Mg<sub>2</sub>Te<sub>2</sub>O<sub>7</sub> (Cm, no. 8), for T = 600 K by DFT (r2SCAN) -> lattice thermal conductivity 2.0 W m-1 K-1, lattice thermal conductivity κ<sub>l</sub> in the absence of isotopic disorder 2.0 W m-1 K-1, polycrystalline lattice thermal conductivity (100 nm grain size) 1.8 W m-1 K-1, phonon thermal diffusivity 0.71 mm²/s, constant-volume volumetric heat capacity ρc_v 2.87 MJ/(m³ K), anharmonic phonon linewidth as a percentage of phonon frequency (weighted by heat capacity) 6.2
CrO(OH) (Pmn21), at 600 K by r²SCAN+U -> lattice thermal conductivity 20 W m-1 K-1, lattice thermal conductivity κ<sub>l</sub> in the absence of isotopic disorder 21 W m-1 K-1, polycrystalline lattice thermal conductivity (100 nm grain size) 14 W m-1 K-1, phonon thermal diffusivity 5.0 mm²/s, constant-volume volumetric heat capacity ρc_v 4.11 MJ/(m³ K), anharmonic phonon linewidth as a percentage of phonon frequency (weighted by heat capacity) 1.5
MgAl<sub>2</sub>O<sub>4</sub> (Cmcm, no. 63), for T = 300 K by DFT (r2SCAN) -> κ<sub>lat</sub> (a axis) 19 W m-1 K-1, lattice contribution to the b-axis thermal conductivity 14 W m-1 K-1, lattice part of the thermal conductivity along c 12 W m-1 K-1; vs measured: MgAl2O4 (spinel, Fd-3m): thermal conductivity = 14.6 W/(m K) (298 K), thermal conductivity = 14.6 W/(m K) (300 K)
Cs<sub>3</sub>NbSe<sub>4</sub> (Pnma, no. 62), for T = 300 K by r²SCAN+rVV10 -> κ<sub>lat</sub> (a axis) 0.22 W m-1 K-1, lattice contribution to the b-axis thermal conductivity 0.27 W m-1 K-1, lattice part of the thermal conductivity along c 0.22 W m-1 K-1
Sr<sub>3</sub>Y(BO<sub>3</sub>)<sub>3</sub> (R-3, no. 148), for T = 300 K by DFT (r2SCAN) -> κ<sub>lat</sub> (a axis) 0.99 W m-1 K-1, lattice contribution to the b-axis thermal conductivity 0.99 W m-1 K-1, lattice part of the thermal conductivity along c 1.3 W m-1 K-1; vs measured: thermal conductivity = 1.4 W/(m K) (undoped host)
In<sub>2</sub>Se<sub>3</sub> (Cc, no. 9), for T = 300 K by r²SCAN+rVV10 -> lattice thermal conductivity 2.2 W m-1 K-1, lattice thermal conductivity κ<sub>l</sub> in the absence of isotopic disorder 2.2 W m-1 K-1, polycrystalline lattice thermal conductivity (100 nm grain size) 1.5 W m-1 K-1, phonon thermal diffusivity 1.6 mm²/s, constant-volume volumetric heat capacity ρc_v 1.36 MJ/(m³ K), anharmonic phonon linewidth as a percentage of phonon frequency (weighted by heat capacity) 1.6; vs measured: In2Se3 (α): thermal conductivity = 1.05 W/(m K) (300 K)
Mn2VSbO6 (P21/c), at 600 K by r²SCAN+U -> lattice thermal conductivity 2.7 W m-1 K-1, lattice thermal conductivity κ<sub>l</sub> in the absence of isotopic disorder 2.7 W m-1 K-1, polycrystalline lattice thermal conductivity (100 nm grain size) 2.3 W m-1 K-1, phonon thermal diffusivity 0.75 mm²/s, constant-volume volumetric heat capacity ρc_v 3.56 MJ/(m³ K), anharmonic phonon linewidth as a percentage of phonon frequency (weighted by heat capacity) 5.7
LiCo<sub>5</sub>S<sub>8</sub> (F-43m, no. 216), for T = 300 K by DFT (r2SCAN) (remark: metallic, and in good metals electrons carry most of the heat; the lattice part leaves out scattering by electrons, so may be too high) -> lattice thermal conductivity 19 W m-1 K-1, lattice thermal conductivity κ<sub>l</sub> in the absence of isotopic disorder 19 W m-1 K-1, polycrystalline lattice thermal conductivity (100 nm grain size) 8.1 W m-1 K-1, phonon thermal diffusivity 8.3 mm²/s, constant-volume volumetric heat capacity ρc_v 2.32 MJ/(m³ K), anharmonic phonon linewidth as a percentage of phonon frequency (weighted by heat capacity) 0.62
In2TeSe (P-6m2), at 300 K by r²SCAN+rVV10 -> lattice thermal conductivity 5.3 W m-1 K-1, lattice thermal conductivity κ<sub>l</sub> in the absence of isotopic disorder 5.4 W m-1 K-1, polycrystalline lattice thermal conductivity (100 nm grain size) 3.1 W m-1 K-1, phonon thermal diffusivity 4.3 mm²/s, constant-volume volumetric heat capacity ρc_v 1.23 MJ/(m³ K), anharmonic phonon linewidth as a percentage of phonon frequency (weighted by heat capacity) 1.0
Sr<sub>3</sub>V(BO<sub>3</sub>)<sub>3</sub> (R-3, no. 148), for T = 600 K by r²SCAN+U -> κ<sub>lat</sub> (a axis) 1.3 W m-1 K-1, lattice contribution to the b-axis thermal conductivity 1.3 W m-1 K-1, lattice part of the thermal conductivity along c 1.9 W m-1 K-1
Cs2Ag2ZrTe4 (C222), at 300 K by r²SCAN+rVV10 -> lattice thermal conductivity 0.68 W m-1 K-1, lattice thermal conductivity κ<sub>l</sub> in the absence of isotopic disorder 0.68 W m-1 K-1, polycrystalline lattice thermal conductivity (100 nm grain size) 0.52 W m-1 K-1, phonon thermal diffusivity 0.60 mm²/s, constant-volume volumetric heat capacity ρc_v 1.12 MJ/(m³ K), anharmonic phonon linewidth as a percentage of phonon frequency (weighted by heat capacity) 2.9
BaC4O4 (I4/mcm), at 600 K by DFT (r2SCAN) -> κ<sub>lat</sub> (a axis) 1.5 W m-1 K-1, lattice contribution to the b-axis thermal conductivity 1.5 W m-1 K-1, lattice part of the thermal conductivity along c 2.3 W m-1 K-1
CdAl<sub>4</sub>As<sub>4</sub>S (R3m, no. 160), for T = 600 K by DFT (r2SCAN) -> κ<sub>lat</sub> (a axis) 11 W m-1 K-1, lattice contribution to the b-axis thermal conductivity 11 W m-1 K-1, lattice part of the thermal conductivity along c 3.5 W m-1 K-1
Li<sub>8</sub>CeO<sub>6</sub> (R-3, no. 148), for T = 300 K by DFT (r2SCAN) -> lattice thermal conductivity 3.1 W m-1 K-1, lattice thermal conductivity κ<sub>l</sub> in the absence of isotopic disorder 3.1 W m-1 K-1, polycrystalline lattice thermal conductivity (100 nm grain size) 2.5 W m-1 K-1, phonon thermal diffusivity 0.97 mm²/s, constant-volume volumetric heat capacity ρc_v 3.22 MJ/(m³ K), anharmonic phonon linewidth as a percentage of phonon frequency (weighted by heat capacity) 7.6
CsNdZnTe<sub>3</sub> (Cmcm, no. 63), for T = 300 K by r²SCAN+rVV10 -> lattice thermal conductivity 0.94 W m-1 K-1, lattice thermal conductivity κ<sub>l</sub> in the absence of isotopic disorder 0.94 W m-1 K-1, polycrystalline lattice thermal conductivity (100 nm grain size) 0.79 W m-1 K-1, phonon thermal diffusivity 0.86 mm²/s, constant-volume volumetric heat capacity ρc_v 1.09 MJ/(m³ K), anharmonic phonon linewidth as a percentage of phonon frequency (weighted by heat capacity) 2.8
NaSmTe2 (R-3m), at 300 K by r²SCAN+rVV10 -> lattice thermal conductivity 2.2 W m-1 K-1, lattice thermal conductivity κ<sub>l</sub> in the absence of isotopic disorder 2.3 W m-1 K-1, polycrystalline lattice thermal conductivity (100 nm grain size) 1.8 W m-1 K-1, phonon thermal diffusivity 1.8 mm²/s, constant-volume volumetric heat capacity ρc_v 1.26 MJ/(m³ K), anharmonic phonon linewidth as a percentage of phonon frequency (weighted by heat capacity) 2.5